cubic NaYRuH6 [F-43m, #216], native ruthenium interstitial
functional: r2SCAN with HSE06 band edges
remark: further charges may be stable
charge-state transition level (2+/+) referenced to the VBM: 2.50 eV
charge-state transition level (2+/+) under the CBM: 1.44 eV
charge-state transition level (+/0) referenced to the VBM: 2.87 eV
charge-state transition level (+/0) under the CBM: 1.08 eV
charge-state transition level (0/-) referenced to the VBM: 3.80 eV
charge-state transition level (0/-) under the CBM: 0.15 eV